{"formula": "Al2Se3 monolayer (α-In2Se3 prototype)", "case": "octahedral-metal form with centred middle anion (AbCaB), at the polar phase's lattice", "xc": "r2SCAN+rVV10", "remark": "not checked against measurements", "relative energy (polar phase set to zero) [meV per 5-atom cell]": 288.39}
{"formula": "the reaction MoOCl4* → MoCl4* + O* on Mo(110) precovered with 10.7 CO per nm²", "case": "1.12 nm² cell", "xc": "harmonic transition-state theory on RPBE//rev-vdW-DF2", "remark": "a pose with a barely broken bond is lower; an adsorbed state may be short-lived; it may split as it lands; the layer rearranges into a higher form than its reference, and a lower one may exist; only an estimate, as no saddle converged; the reactant is unbound in this method, so this means little", "log10 of the rate constant of the forward reaction in s⁻¹ at 200 °C": -15.9, "log10 of the rate constant of the forward reaction in s⁻¹ at 300 °C": -11.3, "log10 of the rate constant of the forward reaction in s⁻¹ at 400 °C": -8.1}
{"formula": "polar Pca2_1 Hf0.5Zr0.5O2(001) slab between the Ti faces of two TiN(111) electrodes shorted together", "case": "8 cation planes thick, ordered alloy, rock-salt TiN strained to fit the film, single domain, polarization counted from cubic fluorite, with Al in place of all the outermost cations and 1/2 O removed for each outermost cation at its top interface, polarized toward the top interface, at the interface that the polarization points away from", "xc": "r2SCAN+rVV10", "remark": "not checked against measurements; an interface reacted", "areal number density of film O to electrode Ti contacts [per nm²]": 22.7, "minimum distance between O in the film and Ti in the electrode [Å]": 2.08, "mean contact distance d(O_film–Ti_electrode) [Å]": 2.16, "areal number density of film Zr to electrode Ti contacts [per nm²]": 13.9, "minimum distance between Zr in the film and Ti in the electrode [Å]": 2.90, "mean contact distance d(Zr_film–Ti_electrode) [Å]": 3.47}
{"formula": "reactant complex of the gas-phase silylation Ir(acac)(CO)2 + Si2Cl6 → Ir(SiCl3)(CO)2 + SiCl3OC(CH3)(CHC(CH3)(O))", "case": "singlet; acac: acetylacetonate", "xc": "ωB97X-D3(BJ)", "relative entropy at 298 K and 1 bar (vs. separated reactants) [J/(mol K)]": -174.0, "overall charge on the first reactant's atoms by Hirshfeld (stockholder) partitioning [e]": -0.02}
{"formula": "Zn7MgSe8", "sg": "F-43m", "case": "Fe in an interstitial position, ordered alloy, chemical potentials referenced to the elemental phases", "xc": "r2SCAN with HSE06 band edges", "remark": "a lower state may be missing; not checked against measurements", "defect formation energy with E_F halfway between the VBM and CBM [eV]": 2.19, "stable charge state q at midgap E_F [e]": 1}
{"formula": "hafnon (hafnium silicate)", "case": "Y–H defect pair (Y_Hf–H_i), charge -1, spin 1/2, about C1 symmetry, nucleus: Si with 4 O at 1.62 to 1.65 Å, 1.87 Å from the atom with the most spin", "xc": "PBEsol on HSE06 geometries", "remark": "this charge is never the stable one; the isotropic part lacks core polarization", "isotropic hyperfine constant a(²⁹Si) [MHz]": 17.7, "anisotropic part b of the silicon-29 hyperfine interaction (where A∥ = a + 2b) [MHz]": -2.12}
{"formula": "reaction Al(CH3CH(CH2)CH3)(iPr-amd)* → Al(iPr-amd)* + CH3CH(CH2)CH3* on Al-terminated Ni2Al3(10-11)", "case": "iPr-amd: N,N'-diisopropylacetamidinate", "xc": "optB88-vdW//rev-vdW-DF2", "remark": "the same calculation in rev-vdW-DF2 missed its lab check; a much lower path may exist", "activation energy (E_a) relative to the adsorbed reactant state [eV]": 1.31}
{"formula": "reaction Zr(CH3O)(MeCp)2(CH3)* → Zr(cyclo[C(CH2)CHCHCHCH])(CH3O)(MeCp)(CH3)* + H* on Al-terminated D023-ZrAl3(110)", "xc": "harmonic transition-state theory on r2SCAN+rVV10//rev-vdW-DF2", "remark": "the same calculation in rev-vdW-DF2 missed its lab check on barriers", "log10 of the rate constant of the forward reaction in s⁻¹ at 200 °C": -3.0, "log10 of the rate constant of the forward reaction in s⁻¹ at 300 °C": -0.3, "log10 of the rate constant of the forward reaction in s⁻¹ at 400 °C": 1.7, "log10 of the site-normalized backward rate constant in s⁻¹ at unit coverages, 300 °C": -1.0, "log10 of the reaction probability per incident gas molecule at 300 °C": -8.5}